First-principles data

gaseous BrCl, name: bromine monochloride / binary-encounter-Bethe (BEB) theory on Hartree-Fock orbitals with an ωB97M-V threshold (remark: not checked against measurements) / total ionisation cross section σ$_{ion}$ for 100 eV electrons: 6.79 Å² / total ionisation cross section σ$_{ion}$ for 200 eV electrons: 5.15 Å² / total ionisation cross section σ$_{ion}$ for 500 eV electrons: 2.91 Å² / total ionisation cross section σ$_{ion}$ for 1000 eV electrons: 1.74 Å²
gaseous GeMe4, name: tetramethylgermane / binary-encounter-Bethe (BEB) theory on Hartree-Fock orbitals with an ωB97M-V threshold (remark: not checked against measurements) / total ionisation cross section σ$_{ion}$ for 100 eV electrons: 15.1 Å² / total ionisation cross section σ$_{ion}$ for 200 eV electrons: 11.7 Å² / total ionisation cross section σ$_{ion}$ for 500 eV electrons: 6.70 Å² / total ionisation cross section σ$_{ion}$ for 1000 eV electrons: 4.02 Å²
gaseous LiF, name: lithium fluoride / binary-encounter-Bethe (BEB) theory on Hartree-Fock orbitals with an ωB97M-V threshold (remark: not checked against measurements) / total ionisation cross section σ$_{ion}$ for 100 eV electrons: 2.99 Å² / total ionisation cross section σ$_{ion}$ for 200 eV electrons: 2.60 Å² / total ionisation cross section σ$_{ion}$ for 500 eV electrons: 1.66 Å² / total ionisation cross section σ$_{ion}$ for 1000 eV electrons: 1.04 Å²
gaseous CNMe, name: methyl isocyanide / binary-encounter-Bethe (BEB) theory on Hartree-Fock orbitals with an ωB97M-V threshold (remark: not checked against measurements) / total ionisation cross section σ$_{ion}$ for 100 eV electrons: 5.88 Å² / total ionisation cross section σ$_{ion}$ for 200 eV electrons: 4.77 Å² / total ionisation cross section σ$_{ion}$ for 500 eV electrons: 2.85 Å² / total ionisation cross section σ$_{ion}$ for 1000 eV electrons: 1.74 Å²
gaseous FeOCl, name: chlorooxoiron / binary-encounter-Bethe (BEB) theory on Hartree-Fock orbitals with an ωB97M-V threshold (remark: not checked against measurements; its ionization threshold is unsure; Hartree-Fock's electronic state may differ from DFT's; a ground state's spin is unsure) / total ionisation cross section σ$_{ion}$ for 100 eV electrons: 7.12 Å² / total ionisation cross section σ$_{ion}$ for 200 eV electrons: 6.07 Å² / total ionisation cross section σ$_{ion}$ for 500 eV electrons: 3.85 Å² / total ionisation cross section σ$_{ion}$ for 1000 eV electrons: 2.42 Å²
gaseous YBr3, name: yttrium tribromide / binary-encounter-Bethe (BEB) theory on Hartree-Fock orbitals with an ωB97M-V threshold (remark: not checked against measurements; Hartree-Fock's electronic state may differ from DFT's) / total ionisation cross section σ$_{ion}$ for 100 eV electrons: 14.6 Å² / total ionisation cross section σ$_{ion}$ for 200 eV electrons: 11.0 Å² / total ionisation cross section σ$_{ion}$ for 500 eV electrons: 6.17 Å² / total ionisation cross section σ$_{ion}$ for 1000 eV electrons: 3.68 Å²
gaseous H2O2, name: hydrogen peroxide / binary-encounter-Bethe (BEB) theory on Hartree-Fock orbitals with an ωB97M-V threshold (remark: not checked against measurements) / total ionisation cross section σ$_{ion}$ for 100 eV electrons: 3.80 Å² / total ionisation cross section σ$_{ion}$ for 200 eV electrons: 3.34 Å² / total ionisation cross section σ$_{ion}$ for 500 eV electrons: 2.12 Å² / total ionisation cross section σ$_{ion}$ for 1000 eV electrons: 1.33 Å²
gaseous WO2(OiPr)2, name: diisopropoxodioxotungsten / binary-encounter-Bethe (BEB) theory on Hartree-Fock orbitals with an ωB97M-V threshold (remark: not checked against measurements; Hartree-Fock's electronic state may differ from DFT's) / total ionisation cross section σ$_{ion}$ for 100 eV electrons: 23.9 Å² / total ionisation cross section σ$_{ion}$ for 200 eV electrons: 19.9 Å² / total ionisation cross section σ$_{ion}$ for 500 eV electrons: 12.1 Å² / total ionisation cross section σ$_{ion}$ for 1000 eV electrons: 7.46 Å²
gaseous BBr3, name: boron tribromide / binary-encounter-Bethe (BEB) theory on Hartree-Fock orbitals with an ωB97M-V threshold (remark: not checked against measurements) / total ionisation cross section σ$_{ion}$ for 100 eV electrons: 12.1 Å² / total ionisation cross section σ$_{ion}$ for 200 eV electrons: 9.12 Å² / total ionisation cross section σ$_{ion}$ for 500 eV electrons: 5.12 Å² / total ionisation cross section σ$_{ion}$ for 1000 eV electrons: 3.05 Å²
gaseous (CF3)2CO, name: hexafluoroacetone / binary-encounter-Bethe (BEB) theory on Hartree-Fock orbitals with an ωB97M-V threshold (remark: not checked against measurements) / total ionisation cross section σ$_{ion}$ for 100 eV electrons: 10.3 Å² / total ionisation cross section σ$_{ion}$ for 200 eV electrons: 9.78 Å² / total ionisation cross section σ$_{ion}$ for 500 eV electrons: 6.64 Å² / total ionisation cross section σ$_{ion}$ for 1000 eV electrons: 4.27 Å²
gaseous BMe2(NH2), name: aminodimethylborane / binary-encounter-Bethe (BEB) theory on Hartree-Fock orbitals with an ωB97M-V threshold (remark: not checked against measurements) / total ionisation cross section σ$_{ion}$ for 100 eV electrons: 9.99 Å² / total ionisation cross section σ$_{ion}$ for 200 eV electrons: 7.92 Å² / total ionisation cross section σ$_{ion}$ for 500 eV electrons: 4.64 Å² / total ionisation cross section σ$_{ion}$ for 1000 eV electrons: 2.81 Å²
gaseous InF, name: indium monofluoride / binary-encounter-Bethe (BEB) theory on Hartree-Fock orbitals with an ωB97M-V threshold (remark: not checked against measurements) / total ionisation cross section σ$_{ion}$ for 100 eV electrons: 4.88 Å² / total ionisation cross section σ$_{ion}$ for 200 eV electrons: 4.32 Å² / total ionisation cross section σ$_{ion}$ for 500 eV electrons: 2.84 Å² / total ionisation cross section σ$_{ion}$ for 1000 eV electrons: 1.81 Å²